{"formula": "hafnon (hafnium orthosilicate)", "case": "Na interstitial defect, with the pure elements as reservoirs", "xc": "r²SCAN with HSE06 band edges", "remark": "a lower state may be missing; not checked against measurements", "formation energy (EF = Eg/2) [eV]": 1.48, "most stable charge state with the Fermi level at midgap [e]": 1}
{"formula": "second transition state for H2SO4-assisted hydrolysis of the Si–N bond in the silicon nitride cluster model Si(NH2)3-N(SiH3)2 in aqueous solution", "case": "3 further explicit waters, etchant at 1 mol/L, its parts already together, associative path; at this point: H transfer", "xc": "B3LYP-D4/C-PCM", "r(Si–N_leaving) [Å]": 1.742, "absolute value of the imaginary frequency [cm^-1]": 682}
{"formula": "amorphous InGaZnO4 with a low mass density of 5.24 g cm⁻³", "case": "O atom (bonded to 2 In and 1 Ga at 1.82 to 2.44 Å), defect-free, quenched sample 4", "xc": "HSE06 on r²SCAN geometries", "remark": "such values missed their lab check; a learned potential made the glass", "¹⁷O quadrupolar coupling constant C_Q [MHz]": 6.23}
{"formula": "V_O with added H near the a-Al2O3/a-SiO2 interface", "case": "0.6 Å into the amorphous Al2O3 from interface 1", "xc": "hybrid DFT (HSE06)", "remark": "one site in one model; the glass itself may hold the carrier; includes a wider rearrangement of the stack; this method missed its lab check", "trap energy ET − EV for the +1/-1 transition, with respect to the a-Al2O3 valence band [eV]": 4.80}
{"formula": "clean (100) facet of Cu", "case": "reaction HfCl4 → HfCl3* + Cl* at a full inhibitor layer of aniline (bound by aniline → C6H6N* + ½ H2; 3.9 per nm²), less one molecule per cell,, 1.01 nm² cell, gas at 10 Pa", "xc": "transition-state theory on r²SCAN+rVV10", "remark": "not checked against measurements; the product can fall back, so it assumes a further step that takes 1 s; with estimated vibrations", "log10 of the site-normalized net reaction rate in s⁻¹ at 150 °C, with competing channels neglected": -6.5, "log10 of the site-normalized net reaction rate in s⁻¹ at 250 °C, with competing channels neglected": -5.1, "log10 of the site-normalized net reaction rate in s⁻¹ at 350 °C, with competing channels neglected": -4.2}
{"formula": "clean Ru(0001) compared with amorphous TiO2 with an OH density of 4.1 nm⁻²", "case": "initial uptake of bis(ethylcyclopentadienyl)ruthenium after the inhibitor butanal (100 Pa; a layer with a one-molecule gap in each cell wherever it stays), precursor at 10 Pa", "xc": "transition-state theory on r²SCAN+rVV10 (no better than guessing on published processes)", "remark": "this method missed its lab check on sticking probabilities; first steps on ideal surfaces, not a film's selectivity; one patch of a glass that a learned potential made; the limits are for a further step that takes 1 s or no time; this approach missed its lab check on selectivity; uptake on Ru(0001) may be too high; uptake on TiO2 is rough", "lower bound on log10(r_uptake on Ru(0001) / r_uptake on TiO2) at 150 °C": 0.0, "upper limit of log10(R_Ru(0001)/R_TiO2) for uptake at 150 °C": 13.8}
{"formula": "wurtzite zinc(II) oxide", "sg": "P63mc, #186", "case": "N-vacancy pair (N_O–Vac_O), charge 0, spin 1/2, about Cs symmetry, nucleus: O with 4 Zn at 1.94 to 1.99 Å, 1.94 Å from the atom with the most spin, mean of 2 alike, the lower in isotropic coupling's size of 2 such", "xc": "hybrid DFT (HSE06)", "remark": "this charge is never the stable one", "oxygen-17 hyperfine interaction tensor eigenvalue closest to zero [MHz]": -11.7, "principal component of A(¹⁷O) with the second-largest magnitude [MHz]": -11.8, "¹⁷O HFC principal value Aii (greatest in magnitude) [MHz]": -21.7, "core correction A1c to the ¹⁷O Fermi-contact hyperfine coupling [MHz]": 2.48}
{"formula": "amorphous Al2O3 with one added Co atom", "case": "charge +2, mean over cells", "xc": "DFT (r2SCAN)", "remark": "a learned potential made the glass", "Bader charge on the cobalt (Co) atom at the migration transition state [e]": 1.24, "M_tot at the migration TS [μB]": 3, "distance from Co to its nearest atom at the transition state of migration [Å]": 1.84, "E_strain of the glass (transition state of migration) [eV]": 4.05}
{"formula": "amorphous Al2O3 with 7.2×10¹⁴ OH/cm²", "case": "reaction [C4H10O3P]* + Mo(CO)6 → [C4H10O3P]Mo(CO)5* + CO at a full inhibitor layer of butylphosphonic acid (bound by BuPO3H2 + OH* → PC4H10O3* + H2O; 5.4 per nm²), 1.11 nm² cell", "xc": "optB88-vdW//r²SCAN+rVV10", "remark": "not checked against measurements; one patch of a glass that a learned potential made; the reference layer relaxed to a lower form; the slab has a lower form", "overall energy change of reaction from isolated reactants to isolated products [eV]": 1.25}
{"formula": "non-crystalline Ga-Zn oxide of metal composition Ga:Zn = 1:5", "case": "O atom (bonded to 1 Ga and 2 Zn; 3.60 Å from the defect) at interstitial H (charge +1; as a hydroxyl; nearest metals Zn at 2.4 Å, Zn at 2.4 Å, Zn at 2.6 Å, Zn at 2.8 Å and Zn at 2.8 Å)", "xc": "DFT (r2SCAN)", "remark": "such values missed their lab check; a learned potential made the glass; includes a lasting rearrangement of the glass", "¹⁷O quadrupolar coupling constant C_Q [MHz]": 4.16, "quadrupolar asymmetry parameter ηQ": 0.85}
{"formula": "Ta(NtBu)(NEt2)3 adsorbed on Si(100)-(2×1), with one H on each dimer atom", "case": "coverage 0.42 per nm², intact", "xc": "HSE06-D3//r²SCAN+rVV10", "remark": "not checked against measurements", "ΔE_ads (negative means binding) [eV]": -0.93}
{"formula": "thermal ALD of TiSi on Si-terminated TiSi(210) (axes b < c < a) from TiCl4, then Si2Cl6, then H2", "case": "doses: 10 Pa for 2 s then 100 Pa for 10 s then 100 Pa for 10 s, with 5 s purges", "xc": "a mean-field microkinetic model on optB88-vdW//rev-vdW-DF2 (worse than guessing on published processes)", "remark": "this model missed its lab check; etching; that may be false, as this functional puts deposition too far uphill; the amount may depend on the film's assumed reach", "net Si deposition per ALD cycle at 400 °C [atoms/nm²]": -4.2, "net Ti deposition per ALD cycle at 400 °C [atoms/nm²]": -4.2}
{"formula": "clean (101) face of TiO2 in the anatase structure", "case": "surface Ti atom (bonded to 5 O, and to O of the adsorbate; 0.7 Å below the adsorbate-free surface's top heavy atom; one of 2 alike) beside reacted hexafluoroacetylacetone (enol) (split into C5HF6O2 (on Ti) and H (on O)), coverage 0.86 per nm²", "xc": "PBEsol ΔSCF on r²SCAN+rVV10 geometries", "remark": "its lab check passed, but had no case like this; other products may be lower; less sure, as electrons probably drifted into a level that the hole pulls down; less sure for a transition metal in a compound", "Ti 2p3/2 chemical shift referenced to the substrate's own Ti 2p3/2 line [eV]": -0.04}
{"formula": "In-Ga-Zn oxide (amorphous, 2:1:2 metal atomic ratio)", "case": "Zn atom (neighbours O at 1.91, 1.93 and 1.95 Å; nearest metal Zn at 2.88 Å; 2.29 Å from the defect) at an O vacancy (charge +1; the missing O was bonded to 2 In and 1 Zn; nearest metals In at 2.0 Å, In at 2.1 Å, Zn at 2.3 Å, Zn at 2.9 Å and Ga at 3.6 Å)", "xc": "HSE06 on r²SCAN geometries", "remark": "not checked against measurements; a learned potential made the glass; it may ionize in a larger cell; the isotropic part lacks core polarization; this form is never the stable one in HSE06", "isotropic ⁶⁷Zn hyperfine coupling constant [MHz]": 39.0, "⁶⁷Zn hyperfine coupling Axx (smallest-magnitude principal value) [MHz]": 36.0, "⁶⁷Zn hyperfine coupling Ayy (intermediate-magnitude principal value) [MHz]": 36.1, "largest-magnitude ⁶⁷Zn A-tensor principal component [MHz]": 44.9}
{"formula": "non-crystalline In-Ga oxide of metal composition In:Ga = 1:1", "case": "O atom (neighbours In at 2.14 Å (which has 5 O), In at 2.19 Å (6 O), In at 2.23 Å (6 O), In at 2.26 Å (6 O); 2.36 Å from the defect) at an O vacancy (charge +2; the missing O was bonded to 2 In and 1 Ga; nearest metals In at 2.1 Å, Ga at 2.5 Å, In at 2.6 Å, In at 3.2 Å and In at 3.3 Å)", "xc": "DFT (r2SCAN)", "remark": "such values missed their lab check; a learned potential made the glass; includes a lasting rearrangement of the glass", "¹⁷O quadrupolar coupling constant C_Q [MHz]": -2.00, "quadrupolar asymmetry parameter ηQ": 0.14}
{"formula": "rhombohedral yttrium oxyfluoride", "sg": "R-3m, #166", "case": "Zn interstitial defect", "xc": "r²SCAN with HSE06 band edges", "remark": "a lower state may be missing", "zero-phonon line (ZPL) for hole capture at q = 0 [eV]": 4.17, "lattice relaxation energy for hole capture by the 0 charge state [eV]": 1.39, "mean phonon energy of the q → q + 1 hole-capture transition with q = 0 [meV]": 58, "lower limit of the Huang-Rhys parameter for hole capture at q = 0": 24.1, "classical hole capture barrier from the configuration coordinate diagram (initial charge 0) [eV]": 1.39, "PL FWHM (300 K, hole capture, initial charge 0) [eV]": 0.74}